a-In–Ga–Zn–O with cation ratio In:Ga:Zn = 2:1:2, O atom (bonded to 1 In, 1 Ga and 2 Zn; 3.13 Å from the defect) at an O vacancy (charge 0; the missing O was bonded to 1 Ga and 3 Zn; nearest metals Zn at 1.2 Å, Ga at 1.9 Å, Zn at 2.3 Å, Zn at 2.6 Å and Zn at 3.6 Å) | r2SCAN (remark: not checked against measurements; a learned potential made the glass; with the core hole its sign may differ) | ΔE_B(O 1s, initial state) with respect to the pristine-film O average: -0.15 eV | ΔE_B(O 1s, initial state) with respect to the same site in the defect-free cell: 0.01 eV
amorphous In-Ga-O with In:Ga = 3:1, In atom (bonded to 6 O; 2.63 Å from the defect) at interstitial H (charge -1; as a hydroxyl; nearest metals Ga at 2.4 Å, In at 2.6 Å, In at 2.7 Å, In at 2.8 Å and In at 2.9 Å) | HSE06 on r2SCAN geometries (remark: such values missed their lab check, which had only other elements; a learned potential made the glass; metals trap two of the electrons, and in HSE06 such forms are almost never as stable as charge +1; includes a lasting rearrangement of the glass) | ¹¹⁵In quadrupolar coupling constant C_Q: -253 MHz
a regular Si-O bond near the interface of SiO2 on the polar faces of GaN, 1.3 Å into the amorphous SiO2 from interface 1, the Ga face, (0001), of GaN against SiO2, total charge 0, reaction: among the atoms of Si-O + HCl, a step that breaks O-H and forms O-H | r2SCAN+rVV10 (remark: one path at one site in one model; a more direct path may be much lower; not checked against measurements) | E_TS − E(site⁰) − E(HCl, gas): -0.52 eV
bare monoclinic HfO2(001), C atom (in C2H5O; bonded to 3 H and C) of reacted Si(OEt)4 (split into C6H15O3Si (on Hf and O) and C2H5O (on Hf)), coverage 0.95 per nm² | PBEsol ΔSCF on r2SCAN+rVV10 geometries (remark: its lab check passed, but had no case like this; the surface is metastable, as it has a lower form; other products may be lower) | C 1s binding energy (referenced to the vacuum level of the adsorbate-free surface, calibrated to one measured line): 290.51 eV
Ir_2 cluster on the clean m-WO₃(001) surface, unreacted with the surface | rev-vdW-DF2 (remark: the same calculation in r2SCAN+rVV10 missed its lab check; an atom lies within the surface) | energy change on going from the flat-lying to the heaped or upright form: 0.53 eV
Al vacancy near the heterointerface of Al₀.₂₅Ga₀.₇₅N grown pseudomorphically on GaN(0001), 6.1 Å into the Al0.25Ga0.75N from interface 2, the N face, (000-1), of GaN against Al0.25Ga0.75N, at a site bonded to 4 N | TASK (remark: one site in one model; the defect moves or rebonds away from this site; a broken-symmetry spin state; the same calculation in HSE06 missed its lab check) | effective correlation energy U for defect charge q = +2: -0.91 eV | effective correlation energy U for defect charge q = +1: 0.30 eV
H interstitial in amorphous Sn-Zn-O (Sn:Zn = 1:1), 155-atom sample no. 1, Fermi level at the conduction band minimum, against ½H2 | DD-PBE0 (remark: a learned potential made the glass; not checked against measurements) | formation energy of the energetically most favourable site, charge +1: -1.02 eV | formation energy at the energetically preferred site for net charge -1, taking only the hydride form for the -1 state: 0.51 eV
cubic titanium(III) nitride in Fm3̄m, suspended 1.58 nm diameter [110]-oriented nanowire, 62 atoms per repeat, as Ti31N31 | PBEsol on rescaled r2SCAN geometries | maximum magnetic moment per atomic site: 0.47 μ_B | minimum atomic magnetic moment m_min (negative when opposite to the largest moment): -0.34 μ_B | sum of local magnetic moments per 62-atom cell: 0.43 μ_B
hydroxylated α-cristobalite SiO₂(101) (single silanols, 4.9 OH/nm²), C atom (in C5H12CuNO; bonded to 3 H and N; 2.8 Å above the adsorbate-free surface's top heavy atom) of the adsorbed product of the step O-H* + Cu(dmap)2 → O-Cu(dmap)* + Hdmap (dmap = 1-dimethylamino-2-propoxo), coverage 0.61 per nm² | PBEsol ΔSCF on r2SCAN+rVV10 geometries (remark: not checked against measurements; the product may have lower forms) | C 1s chemical shift referenced to the carbon atom bonded to 4 H in the free CH₄ molecule: 1.41 eV
clean 2×1 Si(001) with all top-layer sites occupied by antimony, neutral Te atom on Si's site, 2.36 nm² cell | HSE06-D3(BJ)//r2SCAN+rVV10 (remark: r2SCAN+rVV10 missed its lab check; includes a rearrangement of the surface; its electronic state is in doubt) | E(layer 3, under a dimer row) − E(layer 9): -0.38 eV | energy of the atom in the fourth layer between the dimer rows relative to the ninth layer: -0.26 eV
2H-MoSe2 (P63/mmc) with O on 1% of the Se sites (3.2×10²⁰ cm⁻³), bulk layered crystal, periodic array of neutral dopants, at the undoped r2SCAN+rVV10 lattice, no spin-orbit coupling | LAK on r2SCAN+rVV10 geometries (remark: the same calculation in HSE06 missed its lab check) | theoretical energy gap change due to doping, between the band edges of host character: -0.005 eV
a P vacancy with added F near the interface of pseudomorphic In0.5Ga0.5As on InP(001), 2.3 Å into the InP from interface 1 | r2SCAN (remark: one site in one model; shallow levels aren't counted; includes a wider rearrangement of the stack) | stable charge state at the VBM of In₀.₅Ga₀.₅As: 2 e | most stable defect charge when the Fermi energy is at the bottom of the In₀.₅Ga₀.₅As conduction band: 0.00 e